Task: estimate the r²SCAN+SOC result for Cu3Sc3SiSe8 in P-4 (-3.6% biaxial strain in the (001) plane).
Answer: strain energy Es 6.514 meV per atom and mean biaxial stress (tension positive) -1.221 GPa